Crystal & Symmetry & System & Theory & Result \\
\hline
Sc2PdCu2 & P4/mbm & Nb substituting for Sc, 1 in 12 & DFT-HSE06 & N(E) within ~0.4 eV of E$_{F}$ 0.591 states/eV per atom \\
WSi$_{4}$C$_{5}$ & #156 & Ge-for-Si substitution (site 2 of 4), 1/16 substitution & DFT-HSE06 & N(E) within ~0.4 eV of E$_{F}$ 0.136 states/eV per atom \\
Mo$_{3}$VS$_{5}$Se$_{3}$ & #156 & neutral vanadium on the Mo site (site 2 of 3), periodic cell with 36 atoms & rVV10 & N(E) within ~0.4 eV of E$_{F}$ 0.248 states/eV per atom; spin polarization around the Fermi energy -17.34 %; net spin magnetic moment per cell 2.652 μ_B; largest on-site spin moment 0.791 μ_B \\
Hf2CrSi2 & P4/mbm & - & DFT (LDA) & N(E) within ~0.4 eV of E$_{F}$ 0.545 states/eV per atom \\
NbW$_{2}$Mo$_{5}$ & #139 & neutral Mo on the Nb site, periodic cell with 32 atoms & DFT-r2SCAN & N(E) within ~0.4 eV of E$_{F}$ 0.484 states/eV per atom \\
Y$_{6}$In$_{5}$Ga & #12 & - & DFT-PBEsol & N(E) within ~0.4 eV of E$_{F}$ 0.567 states/eV per atom \\
LuAgSn & #157 & - & BEEF-vdW & N(E) within ~0.4 eV of E$_{F}$ 0.199 states/eV per atom \\
Ca4YSe5 & I4/mmm & - & SOGGA & N(E) within ~0.4 eV of E$_{F}$ 0.182 states/eV per atom \\